First-principles data

| crystal | symmetry | case | theory | remark | result |
|---|---|---|---|---|---|
| Hf6InN (11-20) surface | R-3 | 4.2 Å thin film | r²SCAN+SOC | doubtful: it includes the strain energy of another functional's geometry | surface energy 2.06 J/m² |
| Ni5As2 | Ibam | - | HSE06 hybrid DFT | - | density of states within about 0.4 eV of the Fermi level 0.375 states/eV per atom |
| PdAg2GaF6 | P-1 | - | DFT (PBEsol) | - | formation energy -1.49 eV per atom |
| HfPdCuSi2 | I-4m2 | (100) surface, 3.8 Å film | DFT (PBEsol) | - | work function 4.39 eV |
| Ge4Si (100) surface | C2/m | H-passivated thin film, t = 11.5 Å | r2SCAN meta-GGA | - | surface energy relative to the bulk and H2 molecules 0.469 J/m² |
| Zr4Ti7MnV4 | I4mm | - | MACE-MPA-0 (machine-learned potential) | doubtful: the cell and its end members may not have kept one structure | energy of mixing from ZrTi2V and ZrMn2V in the P4/mmm structure 0.003 meV/atom |
| PbCdBr2I2 | C2/m | ultrathin sheet, 1 monolayer | rVV10 | - | ionization potential 6.57 eV |
| Li3Ag2O4 | C2/m | - | r2SCAN meta-GGA | - | density of states within about 0.4 eV of the Fermi level 0.440 states/eV per atom |
| AuNiSb | F-43m | point defect Pt_Au, 1 out of 8 | PET-OMat-S (machine-learned potential) | - | substitution energy -0.20 eV |
| Ba2HfSe4 | P21/m | neutral point defect Li_i, 28-atom cell, μi = μi(pure element) | optB88-vdW | doubtful: it includes the strain energy of another functional's geometry | formation energy -0.24 eV |
| Y3PdAg2 (110) surface | P4/mmm | 10.0 Å thin film | r2SCAN meta-GGA | - | density of states within about 0.2 eV of the Fermi level 0.780 states/eV per atom |
| CoCu4 (10-11) surface | R-3m | 8.6 Å thin film | r2SCAN meta-GGA | - | mean distance to the nearest neighbour 2.451 Å; distance between the film's outermost nuclei 8.008 Å; shortest distance between two atoms 2.393 Å |
| Y5HfN6 | C2/m | (010) surface, 10.1 Å film | r2SCAN meta-GGA | - | surface energy 2.16 J/m² |
| Ba6Mg6As5PH6 | P31m | - | PET-MAD-S 1.6 (machine-learned potential) | - | volume 22.4 Å³ per atom |
| Zn2SeTe | Cm | neutral Se vacancy (site 1 of 3), 36-atom cell, from the pure elements | HSE06 hybrid DFT | doubtful: it includes the strain energy of another functional's geometry | formation energy 3.60 eV |
| Ti4MoCo3 | P4/mmm | (110) surface, 8.5 Å film | HSE12 | doubtful: it includes the strain energy of another functional's geometry | surface energy 2.10 J/m² |
| gadolinium(III) telluride (100) surface | Pnma | 17.9 Å thin film | DFT (PBEsol) | - | net magnetic moment 2.80 μB per atom |
| scandium vanadate | Cmcm | point defect Sn_V, 1 out of 6 | r²SCAN+rVV10 | - | net spin moment of the cell 1 μB; largest spin moment on one atom 0.369 μB |
| FeIr5 (010) surface | Cm | 4.1 Å thin film | DFT-LDA | - | net magnetic moment 0.49 μB per atom |
| TaNbMo2 (110) surface | P4/mmm | 9.0 Å thin film | DFT (PBEsol) | - | work function 4.59 eV |
| Ge2Bi2S5 | P-3m1 | ultrathin sheet, layer count 2 | r²SCAN+rVV10 | - | ionization potential 5.85 eV |
| Au2In6Sn | P-3m1 | - | BEEF-vdW | - | density of states within about 0.2 eV of the Fermi level 0.355 states/eV per atom |
| diiron carbide | - | slab model of the (010) surface, about 10 Å thick, with chromium in place of the outermost iron | r2SCAN meta-GGA | - | net magnetic moment 1.39 μB per atom |
| zeta′-Au5Sn | - | vanadium atom occupying a Sn lattice site, 1 out of 4 | r2SCAN meta-GGA | - | lattice constant a 5.074 Å; lattice constant c 14.61 Å; mean distance from the doped site to its 12 nearest neighbours 2.886 Å; change in volume per atom -1.506 % |
| Ba5Ga2Bi5 (110) surface | C2/m | 4.5 Å thin film | r2SCAN meta-GGA | - | work function 2.88 eV |
| Pb2Sn4S3Se3 | P2/m | (110) surface, 10.8 Å film | DFT-LDA | doubtful: it includes the strain energy of another functional's geometry | surface energy 0.48 J/m² |
| Y7CoI12 | R-3 | point defect Lu_Y (6-fold site), 14.3% Lu substitution | HSE06 hybrid DFT | - | calculated widest gap near the Fermi level 1.661 eV; calculated gap between filled and empty levels 0.949 eV |
| In3GaSb4 | Cm | point defect Sn_Sb (site 6 of 8), 1 out of 24 | DFT-LDA | doubtful: it includes the strain energy of another functional's geometry | substitution energy 0.66 eV |
| tetragonal pentavanadium trisilicide (101) surface | - | 6.3 Å thin film | HSEsol | doubtful: it includes the strain energy of another functional's geometry | surface energy 2.74 J/m² |
| HfTaNbC3 | P3m1 | point defect B_C (site 5 of 6), 1 out of 24 | HSE06 hybrid DFT | doubtful: this method may have relaxed the cell to another structure than the given one | density of states within about 0.4 eV of the Fermi level 0.263 states/eV per atom |
| LaIrPtSi2 (100) surface | P4/nmm | 8.4 Å thin film | DFT (PBEsol) | - | density of states within about 0.2 eV of the Fermi level 0.627 states/eV per atom |
| WMoGeSi3 (010) surface | Cmcm | 7.9 Å thin film | HISS | - | calculated band gap 0.00 eV |